DFT results

Formula & Space group & Method & Result \\
\hline
IrY3 & Cmcm & r²SCAN & net spin moment μ_S from a spin-orbit calculation 0.39 μB per formula unit \\
MoV5 & P-3m1 & r²SCAN & unscreened free-electron (Drude) plasma energy 4.32 eV; minimum unscreened ħω_p over polarizations 4.13 eV; energy of the lowest plasmon mode 10.42 eV; solar absorptance α_s (opaque) 36 %; daylight transmittance of a 10 nm film 17 %; width of the hyperbolic frequency range 0.00 eV \\
V3Nb2Cu15Se20 & P-42m & r²SCAN + SOC & spin-splitting energy ΔE (VB) 0.00 meV; conduction-band spin splitting Δ_c 0.00 meV \\
BiAgCs2F6 & Fm-3m & r²SCAN shifted to the HSE06 gap + SOC & direct absorption onset at α = 10 μm⁻¹ 4.44 eV; direct-transition absorption coefficient α(589 nm) 0.00 per μm; ideal solar cell efficiency for a 0.5 μm thick absorber with direct absorption only 0.0 % \\
MoTiGe & Pnma & r²SCAN & real part of the dielectric function at 633 nm 5.6; imaginary part of the dielectric function at 633 nm 27 \\
MnCd2MgTe4 & Pmm2 & r²SCAN+rVV10 & a-axis electron effective mass 0.21 m_e; m_e* along b 0.22 m_e; electron m* (∥ c) 0.31 m_e \\
alpha-MnSO4 & - & r²SCAN+U & mean Mn Bader volume 10.2 Å³; mean S Bader volume 3.5 Å³; mean O Bader volume 14.7 Å³ \\
C10H8O8Zn & C2/c & r²SCAN+rVV10 & formation energy from the elements -0.65 eV per atom \\
PuPaNa2Se4 & P2/m & HSE & calculated bandgap E_g for a single spin orientation 3.13 eV \\
C24H40O2 & P-1 & r²SCAN + SOC & spin-splitting energy ΔE (VB) 0.00 meV; spin-splitting coefficient α_VB 0.00 eV Å; conduction-band spin splitting Δ_c 0.00 meV; CB spin-splitting coefficient α 0.00 eV Å \\
AlPtPdY & P6_3mc & r²SCAN & reflectance dip wavelength 490 nm; minimum reflectance of the dip 37 % \\
Pd4Mn3Mg & Fmmm & r²SCAN & Pd quadrupolar coupling constant C_Q (absolute value) 68.6 MHz; highest nuclear quadrupole resonance frequency of palladium 20.6 MHz \\